Al5Rh4Ru (P4/m)
functional: mBEEF
density of states N(E) averaged over approximately EF ± 0.2 eV: 0.147 states/eV per atom

Pb5S2Se2Te (R3m), uniaxially strained by -1% along [0001]
functional: HSE
calculated Eg: 0.8 eV

Ge2Si2TaW (Cmmm)
functional: PET-OMAD-S (machine-learned potential)
remark: without LO-TO splitting
maximum zone-center phonon frequency (no LO-TO splitting): 351 cm-1

As2GaIn3P2 (Amm2)
functional: CAM-B3LYP
calculated Eg^dir: 3.258 eV